formula, symmetry, method, remark, formation energy from the elements [eV atom⁻¹]
Pt₂SiY, P6₃/mmc, PBEsol, -, -1.09
BiGaSn, I4mm, optB88-vdW, doubtful: it includes the strain energy of another functional's geometry, 0.14
Ag2Sn3GeTe6, C2/m, PBEsol, -, -0.18
Ge₅Mg₂O₈Zn, P4mm, rev-vdW-DF2, -, -1.49